SrSnS2 [P21/m] by r2SCAN => transverse speed of sound in a polycrystal 2.225 km/s, elastic Debye temperature 247.0 K
A-type Tb2O3 by PBEsol+U => largest spin moment on one atom 5.890 μB
MnRhIrSi [F-43m] by r2SCAN => lattice constant a 5.966 Å, density 11.83 g/cm³, mean distance to the nearest neighbour 2.584 Å, mean distance from Ir to its 8 nearest neighbours 2.584 Å
AgAlTe2 [I-42d] by r2SCAN => calculated band gap 1.68 eV; vs lab value: band gap 2.27 eV (chalcopyrite, direct)
MgSb2F8, neutral V_F (site 3 of 3) in a sheet, periodic cell with 33 atoms by r²SCAN+D3(BJ)-ATM => net spin moment of the cell 1 μB, largest spin moment on one atom 0.112 μB
Y2HfGa2 [P4/mbm] by HSE12s => calculated band gap 0.00 eV
Sc2N(11-20) surface [R-3m], t_film = 4.8 Å by r2SCAN => mean distance to the nearest neighbour 2.071 Å, distance between the film's outermost nuclei 3.279 Å, shortest distance between two atoms 2.007 Å
Pt2Te3 [R-3m] by MS-PBEl => density of states within about 0.4 eV of the Fermi level 0.313 states/eV per atom